DFT results

Compound	Space group	Method	Result
In4GeO4	Cmc21, orthorhombic	HSE06	calculated lowest direct bandgap 1.610 eV
ordered Zr2Zn0.5Cd0.5C	P-6m2, hexagonal	PET-MAD-S 1.6 (machine-learned potential)	lowest zone-centre optic mode frequency (negative when imaginary) 38.41 cm⁻¹
A15 columbium	-	PBEsol+SOC	DOS near E_F (about ±0.2 eV) 1.427 states/eV per atom
tungsten sulfide tetrachloride	P-1, triclinic	HSE12s	calculated lowest direct bandgap 2.766 eV; median ħω of optical transitions 6.271 eV